Calculated properties

| compound | symmetry | system | theory | strain energy [meV atom⁻¹] | mean in-plane normal stress in the tension-positive convention [GPa] |
|---|---|---|---|---|---|
| TaNb2CN2 | C2 | (100)-plane biaxial strain: +1.2% | DFT (LDA) | 6.043 | 7.554 |